DFT results

| Crystal | Symmetry | Method | Permittivity at 633 nm (ε1) | Permittivity at 633 nm (ε2) |
|---|---|---|---|---|
| Mg<sub>5</sub>AuIn<sub>2</sub> | Pbam | r2SCAN | -29 | 21 |
| Ca2CuAu4Ga3 | P-4m2 | r2SCAN | -14 | 14 |
| In<sub>4</sub>Sn<sub>2</sub>Bi<sub>5</sub> | C2/m | r²SCAN+rVV10 | -23 | 25 |
| Ni<sub>12</sub>Sn<sub>3</sub>As | P4/mmm | r2SCAN | -14 | 21 |